DFT results

Task: estimate the G₀W₀@r2SCAN + r2SCAN relaxation energies result for a Ni interstitial in t-HfO2 (remark: a lower state may be missing; less sure for a partly filled d or f shell; the host's gap may be too narrow; a doubtful quasiparticle; not converged with the cell's size; not checked against measurements).
Answer: (1+/0) CTL above the VBM 5.03 eV